## Pd3AuSb6Te2 (space group R-3, rhombohedral)
r2SCAN results
average Bader volume of Pd: 19.5 Å³
average Bader volume of Au: 23.6 Å³
average Bader volume of Sb: 25.4 Å³
average Bader volume of Te: 27.0 Å³